First-principles data

| formula | symmetry | method | remark | magnetic moment per atom [μB/atom] |
|---|---|---|---|---|
| NaLi2TaSi4O12 | P21 | r2SCAN meta-GGA | - | 0.00 |
| La₃OsSbSiO₂Br | No. 129 | r2SCAN+rVV10 | - | 0.00 |
| IrPSe | No. 198 | r2SCAN+rVV10 | - | 0.00 |
| Ti₇Al₁₃ | No. 123 | r2SCAN meta-GGA | - | 0.00 |
| K₄Mo₂O₇(O₂) | No. 1 | HSE06 hybrid DFT | - | 0.00 |
| dipotassium pentafluoroaluminate | No. 63 | r2SCAN meta-GGA | - | 0.00 |
| K₂ReO₄ | No. 139 | r2SCAN meta-GGA | - | 0.00 |
| NaTiBi | No. 139 | r2SCAN+rVV10 | the magnetic order is undecided | 0.46 |
| LaCdPSe | P-3m1 | r2SCAN+rVV10 | - | 0.00 |
| CsK2VSe4 | Pnma | r2SCAN+rVV10 | - | 0.00 |
| CsCuTiSeS₂ | No. 62 | r2SCAN+rVV10 | - | 0.00 |
| tungsten tetraboride | No. 194 | r2SCAN meta-GGA | - | 0.00 |